1. t-ZrO2 (100) slab in vacuum (P42/nmc, 8 cation layers), indexed on a 3.6 × 3.6 × 5.2 Å cell, with 3 HCl taken up on each face per 37 Å² cell: r2SCAN+rVV10 (remark: not checked against measurements) average Bader charge q of non-cation-bound OH3 at the surface 0.74 e